α-cristobalite SiO2(101) surface with 4.9 single silanol groups per nm², O atom (in C8H19HfN2O2; bonded to C and Hf; one of 2 alike) of the adsorbed product of the step O-Hf(NEtMe)3* + AcOH → O-Hf(NEtMe)2(OAc)* + HNEtMe (earlier: Hf(NEtMe)4 binds at O-H and loses NEtMe as HNEtMe), surface concentration Γ = 0.61 nm⁻² by r²SCAN ΔSCF on r²SCAN+rVV10 geometries (remark: its lab check passed, but had no case like this; the product may have lower forms) -> core-level O 1s binding energy (from the vacuum level of the adsorbate-free surface, calibrated to one measured line) 537.65 eV, core-level O 1s binding-energy shift (relative to the substrate's own line) -0.32 eV, initial-state part of the O 1s shift (relative to the substrate's own line) -0.09 eV, final-state (screening) part of the O 1s shift (relative to the substrate's own line) -0.23 eV
clean m-HfO2(001), surface O atom (bonded to 2 Hf, and to Si of the adsorbate; level with the adsorbate-free surface's top heavy atom) beside intact adsorbed SiF4, surface concentration Γ = 0.95 nm⁻² by r²SCAN ΔSCF on r²SCAN+rVV10 geometries (remark: its lab check passed, but had no case like this; the surface is metastable, as it has a lower form; at best metastable, as a reacted form is lower; a bond of the surface opens) -> core-level O 1s binding energy (from the vacuum level of the adsorbate-free surface, calibrated to one measured line) 537.43 eV, core-level O 1s binding-energy shift (relative to the substrate's own line) 1.38 eV, initial-state part of the O 1s shift (relative to the substrate's own line) 0.51 eV, final-state (screening) part of the O 1s shift (relative to the substrate's own line) 0.87 eV